Simulation summary

r2SCAN meta-GGA run on Ba2AgAl3Ge4 (No. 115) finished: absorptive part of the interband relative permittivity at 0.5 eV = 41, absorptive part of the interband relative permittivity at 0.75 eV = 26, absorptive part of the interband relative permittivity at 1 eV = 13, absorptive part of the interband relative permittivity at 1.25 eV = 9.8, absorptive part of the interband relative permittivity at 1.5 eV = 15, absorptive part of the interband relative permittivity at 2 eV = 22
r2SCAN meta-GGA run on Zr3Ni2Ru (No. 123) finished: absorptive part of the interband relative permittivity at 3 eV = 16, absorptive part of the interband relative permittivity at 5 eV = 12
r2SCAN meta-GGA run on Hf2Ga3Al (No. 65) finished: absorptive part of the interband relative permittivity at 3 eV = 21, absorptive part of the interband relative permittivity at 5 eV = 11
r2SCAN meta-GGA run on Ba2Pd6SnSb (No. 12) finished: absorptive part of the interband relative permittivity at 0.5 eV = 45, absorptive part of the interband relative permittivity at 0.75 eV = 30, absorptive part of the interband relative permittivity at 1 eV = 19, absorptive part of the interband relative permittivity at 1.25 eV = 18, absorptive part of the interband relative permittivity at 1.5 eV = 19, absorptive part of the interband relative permittivity at 2 eV = 17